When ferroelectric orthorhombic (Pca2_1) Hf0.5Zr0.5O2(001) sandwiched between short-circuited Si-terminated CoSi2(001) electrodes (8 cation planes thick, ordered alloy, fluorite-type CoSi2 strained to fit the film, abrupt single-domain model, polarization counted from cubic fluorite, with 1/2 O removed and 1/2 F added for each outermost cation at its top interface, polarized away from the top interface) is calculated with r²SCAN+rVV10 (remark: not checked against measurements), the average out-of-plane polar cation–anion displacement in the bulk is 0.29 angstrom.

When a wurtzite Al0.67Sc0.33N(0001) capacitor with short-circuited Pt(111) electrodes (t = 8 cation planes, chain-ordered alloy with zigzag chains of the less abundant cation, fcc Pt lattice-matched to the film by strain, abrupt single-domain model, 1 ML Nb replacing the outermost electrode plane at the top interface, P away from the top interface) is calculated with r²SCAN+rVV10 (remark: not checked against measurements), the average out-of-plane polar cation–anion displacement in the bulk is 0.50 angstrom.

When a short-circuited Cu(001)/PbZr0.5Ti0.5O3(001)/Cu(001) capacitor with a tetragonal P4mm film (16 cation planes thick, ending in (Zr,Ti)O2 below and PbO above, ordered alloy, fcc Cu strained to fit the film, single domain, polarized away from the top interface) is calculated with r²SCAN+rVV10 (remark: not checked against measurements), the average out-of-plane polar cation–anion displacement in the bulk is 0.42 angstrom.

We ran r²SCAN+rVV10 on a shorted Hf0.5Zr0.5O2-based FeCAP (Pca21 phase, (111) orientation) with Pt(111) electrodes (single-domain ordered-alloy film of 8 cation layers, abrupt interfaces, fcc-Pt coherently strained to the film, cubic fluorite as the polarization reference) (remark: not checked against measurements) and found that its average out-of-plane polar cation–anion displacement in the bulk is 0.17 angstrom.